DFT results

Within r2SCAN+SOC, B2 cobalt aluminide (Pm$\bar{3}$m, No. 221) is found to have a density of electronic states g(E) within roughly 0.4 eV on either side of the Fermi level of 0.460 states/eV per atom.

Within r2SCAN+SOC, a P-for-As substitution (PAs) (4-fold site) in LaIrRhAs$_2$ (Cmme, No. 67) (substituted fraction x = 1/12) is found to have a density of electronic states g(E) within roughly 0.4 eV on either side of the Fermi level of 0.558 states/eV per atom.

TaNiRh (C2, No. 5) was studied in HISS (remark: doubtful), where its density of electronic states g(E) within roughly 0.4 eV on either side of the Fermi level equals 0.230 states/eV per atom.

Within r²SCAN, Ca$_4$Ti$_4$O$_{11}$ (Pm, No. 6) is found to have a density of electronic states g(E) within roughly 0.4 eV on either side of the Fermi level of 0.281 states/eV per atom, a spin polarization around the Fermi energy of -2.40 % and a largest on-site spin moment of 0.135 μB.

Within optB86b-vdW, Ta$_3$NbV$_2$C$_6$ (P4mm, No. 99) is found to have a density of electronic states g(E) within roughly 0.4 eV on either side of the Fermi level of 0.465 states/eV per atom.

Within optB88-vdW, Rb$_4$CaCdSn$_2$ (C2/m, No. 12) is found to have a density of electronic states g(E) within roughly 0.4 eV on either side of the Fermi level of 0.439 states/eV per atom, an ω$_{max}$(Γ) of the simulation cell of 212.8 1/cm and an E$_{mix}$ (ref. Rb$_2$CdSn and Rb$_2$CaSn, both Cmcm) of -20.59 meV per atom.

Ni$_2$AuIn (P4/mmm, No. 123) was studied in WC (remark: doubtful: the average over energy may be far from the value at the Fermi level itself, and can even change the other way), where its density of electronic states g(E) within roughly 0.4 eV on either side of the Fermi level equals 0.597 states/eV per atom.

Within GGA-PBEsol, neutral antisite P on the Al sublattice (PAl) (site 4 of 4) in Al$_4$N$_3$P (P3m1, No. 156) (32-atom supercell) is found to have a density of electronic states g(E) within roughly 0.4 eV on either side of the Fermi level of 0.035 states/eV per atom.

Within r²SCAN, a substitutional Ca impurity (CaAu) in face-centered cubic gold (dopant: Ca, 6.25%) is found to have a density of electronic states g(E) within roughly 0.4 eV on either side of the Fermi level of 0.291 states/eV per atom.

Ta$_4$W$_3$Ir (Pmmm, No. 47) was studied in vdW-DF-C09, where its density of electronic states g(E) within roughly 0.4 eV on either side of the Fermi level equals 0.526 states/eV per atom.

Within optPBE-vdW, a Ru-for-Si substitution (RuSi) in Hf$_5$Si$_3$ (P6$_3$/mcm, No. 193) (substituted fraction x = 1/12) is found to have a density of electronic states g(E) within roughly 0.4 eV on either side of the Fermi level of 0.619 states/eV per atom.

TaPd9In2 (I4/mmm) was studied in BEEF-vdW, where its density of electronic states g(E) within roughly 0.4 eV on either side of the Fermi level equals 0.379 states/eV per atom.